{"formula": "Cr3Se8", "sg": "#148", "xc": "r2SCAN", "compression modulus [GPa]": 64}
{"formula": "BaZnBO3F", "sg": "#174", "xc": "HSE06, with r²SCAN's spin-orbit correction", "calculated photodiode band gap [eV]": 5.46}
{"formula": "Tb2SeS2", "sg": "#62", "xc": "HSEsol", "mass density [g/cm3]": 7.01, "formation energy ΔE_cp relative to the most competing phases [meV/atom]": -10}
{"formula": "ordered Sb2Se0.75S2.25", "sg": "#2", "xc": "an independent-particle absorption spectrum (r²SCAN, shifted to HSE06's gap)", "calculated optical absorption edge minus bandgap [eV]": 0.09, "optical birefringence at 589 nm": 1.180, "real refractive index (589 nm)": 4.75}
{"formula": "Ag5BiO4", "sg": "P21/c", "xc": "r2SCAN", "high-frequency dielectric constant ε_∞ (r2SCAN)": 6.94}
{"formula": "magnesium telluride", "sg": "#216", "xc": "r2SCAN", "max. k_t² [%]": 0.5, "largest d_33 over all crystal orientations [pC/N]": 3.6, "highest longitudinal piezoelectric stress constant [C/m2]": 0.14, "highest e31,f of a substrate-clamped film [C/m2]": 0.12, "maximum longitudinal piezoelectric voltage coefficient [mV m/N]": 55.6, "maximum energy harvesting figure of merit e31,f²/ε [GPa]": 0.2}
{"formula": "GaCdON", "sg": "#29", "xc": "DD-r²SCANH with spin-orbit coupling", "calculated band-gap energy [eV]": 2.0}
{"formula": "mu-Co7Nb6 (01-12)", "xc": "r²SCAN+rVV10", "γ_surf [J m-2]": 3.0}